First-principles data

hafnon (hafnium silicate), substitutional fluorine impurity at the oxygen site adjacent to a substitutional nitrogen impurity at the oxygen site, charge state +1, total spin 1/2, point group approx. Cs; HSE06 hybrid DFT; net spin magnetization summed over all F sites: 0.00 electrons; net spin magnetization summed over all Hf sites: -0.01 electrons; net spin magnetization summed over all N sites: 0.87 electrons; net spin magnetization summed over all O sites: 0.13 electrons; net spin magnetization summed over all Si sites: 0.01 electrons
gallium phosphide, phosphorus monovacancy adjacent to interstitial hydrogen, charge -1, spin 1/2, about Cs symmetry, nucleus: P with 4 Ga at 2.35 to 2.42 Å, 5.78 Å from the atom with the most spin, mean of 2 alike; HSE06 hybrid DFT (remark: the isotropic part lacks core polarization); ³¹P Fermi contact hyperfine constant: 75.4 MHz; b(³¹P) (A∥ = a + 2b): 9.32 MHz